Task: estimate the r²SCAN result for rhombohedral Ti5CN4 (space group R-3m, No. 166).
Answer: bulk resistivity at room temperature 19.2 μΩ cm

Task: estimate the r²SCAN result for orthorhombic YRuB2 (space group Pnma, No. 62).
Answer: bulk resistivity at room temperature 213.6 μΩ cm

Task: estimate the r²SCAN result for orthorhombic Y3Cu6Sn5 (space group Immm, No. 71).
Answer: bulk resistivity at room temperature 30.6 μΩ cm

Task: estimate the GGA-PBEsol result for rhombohedral Zr5Ge2Te4 (space group R-3m, No. 166).
Answer: bulk resistivity at room temperature 85.8 μΩ cm